First-principles data

Calculations on Li3Ca2IrO6 [C2/m] with HSE06 yield a calculated smallest direct gap of 1.82 eV.

With HSE06, we obtain for monoclinic Tl<sub>2</sub>IrBr<sub>2</sub>F<sub>4</sub> [No. 12] a calculated smallest direct gap of 1.67 eV.

Calculations on monoclinic Mg<sub>2</sub>ScTaN<sub>4</sub> [No. 10] with HSE06 yield a calculated smallest direct gap of 1.38 eV, a calculated fundamental gap including spin–orbit effects of 1.38 eV and a calculated direct band gap with SOC of 1.38 eV.

Calculations on trigonal NaCaAcBr<sub>6</sub> [No. 163] with r2SCAN+rVV10 yield a calculated smallest direct gap of 4.91 eV and a calculated fundamental gap including spin–orbit effects of 4.72 eV.

Calculations on monoclinic K<sub>3</sub>PuF<sub>6</sub> [No. 14] with HSE06 yield a calculated smallest direct gap of 3.69 eV.

With HSE06, we obtain for monoclinic Rb<sub>2</sub>NaUBr<sub>6</sub> [No. 14] a calculated smallest direct gap of 3.12 eV.

Calculations on rhombohedral K<sub>3</sub>La<sub>3</sub>PaS<sub>8</sub> [No. 166] with HSE06 yield a calculated smallest direct gap of 1.80 eV.

Calculations on orthorhombic LaIrSe<sub>3</sub> [No. 62] with HSE06 yield a calculated smallest direct gap of 1.02 eV, a calculated fundamental gap including spin–orbit effects of 0.97 eV and a calculated direct band gap with SOC of 0.97 eV.

With HSE06, we obtain for monoclinic C<sub>4</sub>H<sub>9</sub>B<sub>5</sub>La<sub>2</sub>O<sub>15</sub> [No. 9] a calculated smallest direct gap of 6.64 eV and a calculated fundamental gap including spin–orbit effects of 6.57 eV.

With HSE06, we obtain for monoclinic YUSe<sub>4</sub> [No. 12] a calculated smallest direct gap of 1.77 eV.

With GW (G0W0 from r2SCAN), we obtain for cubic Na<sub>2</sub>WO<sub>4</sub> a calculated smallest direct gap of 7.87 eV, a VBM quasiparticle weight Z of 0.77, a Z<sub>CBM</sub> of 0.86, a calculated fundamental gap including spin–orbit effects of 7.85 eV and a calculated direct band gap with SOC of 7.85 eV.

Calculations on RuSiP3O11 [R-3c] with HSE06 yield a calculated smallest direct gap of 2.54 eV.

Calculations on LiNpBr6 [R-3] with HSE06 yield a calculated smallest direct gap of 1.92 eV.

With HSE06, we obtain for tetragonal Cs<sub>2</sub>MgCdAs<sub>2</sub> [No. 115] a calculated smallest direct gap of 1.35 eV and a calculated fundamental gap including spin–orbit effects of 1.19 eV.

With HSE06, we obtain for monoclinic PbBiVO<sub>5</sub> [No. 12] a calculated smallest direct gap of 3.92 eV, a calculated fundamental gap including spin–orbit effects of 3.48 eV and a calculated direct band gap with SOC of 3.77 eV.

With HSE06, we obtain for triclinic C<sub>14</sub>H<sub>14</sub>Cl<sub>2</sub>N<sub>2</sub>O<sub>4</sub> [No. 2] a calculated smallest direct gap of 4.92 eV and a calculated fundamental gap including spin–orbit effects of 4.92 eV.

Calculations on triclinic C<sub>8</sub>H<sub>6</sub>BrCl<sub>3</sub>O [No. 2] with HSE06 yield a calculated smallest direct gap of 4.72 eV and a calculated fundamental gap including spin–orbit effects of 4.70 eV.

With HSE06, we obtain for SrLa2O4 [Fd-3m] a calculated smallest direct gap of 5.14 eV and a calculated fundamental gap including spin–orbit effects of 5.12 eV.

With HSE06, we obtain for Cd2SiAs4 [Pnma] a calculated smallest direct gap of 1.15 eV and a calculated fundamental gap including spin–orbit effects of 0.77 eV.

Calculations on monoclinic C<sub>7</sub>H<sub>13</sub>Cl<sub>2</sub>N<sub>3</sub>O<sub>2</sub> [No. 4] with HSE06 yield a calculated smallest direct gap of 5.64 eV and a calculated fundamental gap including spin–orbit effects of 5.61 eV.

Calculations on KU(BO3)2 [R-3] with HSE06 yield a calculated smallest direct gap of 3.85 eV.

Calculations on RbK₂NaCl₄ [Cmcm] with HSE06 yield a calculated smallest direct gap of 6.10 eV and a calculated fundamental gap including spin–orbit effects of 6.08 eV.

Calculations on cubic Rb<sub>2</sub>LiAmCl<sub>6</sub> [No. 225] with HSE06 yield a calculated smallest direct gap of 3.10 eV.

Calculations on triclinic Li<sub>2</sub>HgGa<sub>2</sub>Cl<sub>6</sub> [No. 2] with HSE06 yield a calculated smallest direct gap of 4.06 eV, a calculated fundamental gap including spin–orbit effects of 3.86 eV and a calculated direct band gap with SOC of 4.04 eV.